First-principles data

CdMg<sub>2</sub>S<sub>2</sub>Se<sub>2</sub>Zn (space group Amm2) by r²SCAN → mean electron effective mass 0.20 m_e
F<sub>4</sub>H<sub>2</sub>Hg (space group C2/m), P = 1.5 GPa by rVV10 → computed band gap 2.30 eV